Computed values

At the transition-state theory on rev-vdW-DF2//r²SCAN+rVV10 level, the reaction MoCl5 → MoCl5* (between the inhibitors) at a full inhibitor layer of acetic acid (bound by AcOH → C2H3O2* + ½ H2; 6.7 per nm²), less one molecule per cell, on clean copper (111) surface (1.48 nm² cell, gas at 10 Pa) (remark: not checked against measurements; from a constrained structure, not a true saddle; the adsorbed precursor is ionized, so this holds only at about one per cell; the inhibitors move aside, over an unknown barrier; the top may be a constrained point on the way into the layer; with estimated vibrations) shows a common logarithm of the forward reaction rate coefficient (per second, from the adsorbed state) at 400 °C of 7.0. According to transition-state theory on HSE06-D3(BJ)//r²SCAN+rVV10, the reaction Mo(MeCp)(CO)2(NO) → Mo(MeCp)(CO)(NO)* + CO (Mo(MeCp)(CO)2(NO) = dicarbonyl(methylcyclopentadienyl)(nitrosyl)molybdenum) at a full inhibitor layer of acetic acid (bound by AcOH + OH* → C2H3O2* + H2O; 5.4 per nm²), less one molecule per cell, on amorphous Al2O3 with 7.2 OH per nm² (1.11 nm² cell, gas at 10 Pa) (remark: not checked against measurements; one patch of a glass that a learned potential made; the reference layer relaxed to a lower form; the slab has a lower form; with estimated vibrations) has a common logarithm of the forward reaction rate coefficient (per second, from the adsorbed state) at 250 °C of -19.5. According to transition-state theory on ωB97M-V//r²SCAN+rVV10, the reaction [I]* + HfCl4 → Cl* + [I]HfCl3* at a full inhibitor layer of iodoethane (bound by EtI → C2H5* + I*; 1.7 per nm²), less one molecule per cell, on a-HfO₂ with a surface OH coverage of 6.7 per nm² (1.19 nm² cell, gas at 10 Pa) (remark: not checked against measurements; one patch of a glass that a learned potential made; with estimated vibrations) has a common logarithm of the forward reaction rate coefficient (per second, from the adsorbed state) at 250 °C of -8.7. According to transition-state theory on HSE06-D3(BJ)//r²SCAN+rVV10, the reaction [C2H3O2]* + HfCl4 → Cl* + [C2H3O2]HfCl3 at a full inhibitor layer of acetic acid (bound by AcOH + OH* → C2H3O2* + H2O; 3.4 per nm²) on amorphous WO3 with 4.1 OH per nm² (a model of tungsten's native oxide) (1.46 nm² cell, gas at 10 Pa) (remark: not checked against measurements; an unconfirmed saddle; one patch of a glass that a learned potential made; with estimated vibrations) has a common logarithm of the forward reaction rate coefficient (per second, from the adsorbed state) at 250 °C of -8.6.